[HSE06 ΔSCF on r2SCAN+rVV10 geometries] SiO₂(101) (α-cristobalite, OSiMe3: 2.4 nm⁻², OH: 2.4 nm⁻²), C atom (in a molecule with no bond to the surface; bonded to 3 H and C) of intact adsorbed butanal, coverage 0.61 per nm² (remark: its lab check passed, but had no case like this; one of several forms of this termination; at best metastable, as a reacted form is lower): BE(C 1s) relative to E_vac of the surface prior to adsorption (single-line experimental calibration) = 290.14 eV
[HSE06 ΔSCF on r2SCAN+rVV10 geometries] hydroxylated α-Al2O3(0001), with 15.3 bridging OH per nm², C atom (in C10H14IrO4; bonded to O and 2 C; C-O 1.25 Å, C-C 1.42 to 1.52 Å; one of 2 alike) of the adsorbed product of the step O-H* + Ir(acac)3 → O-Ir(acac)2* + Hacac, coverage 0.73 per nm² (remark: its lab check passed, but had no case like this; the product may have lower forms): BE(C 1s) relative to E_vac of the surface prior to adsorption (single-line experimental calibration) = 290.47 eV
[PBEsol ΔSCF on r2SCAN+rVV10 geometries] clean (1̄11)-oriented monoclinic HfO₂ surface, C atom (in C11H10Co2O5; bonded to O and Co, and to Hf of the surface) of the adsorbed product of the step CCTBA → CO* + C11H10Co2O5* (CCTBA dissociates at its Co-C bond), coverage 0.76 per nm² (remark: its lab check passed, but had no case like this; the product may have lower forms; less sure, as electrons probably drifted into a level that the hole pulls down): BE(C 1s) relative to E_vac of the surface prior to adsorption (single-line experimental calibration) = 292.33 eV
[PBEsol ΔSCF on r2SCAN+rVV10 geometries] Ir(111) with one fcc-bound O atom per four top-layer Ir atoms (2×2 periodicity), C atom (in CO; bonded to O, and to Ir of the surface) of reacted Cr(CO)6 (split into C4CrO4 (on Ir), CO2 (with O from the slab, with no bond to the surface) and CO (on Ir)), coverage 0.98 per nm² (remark: its lab check passed, but had no case like this; other products may be lower): C 1s core-level binding energy relative to EF (calibrated against one experimental peak) = 286.15 eV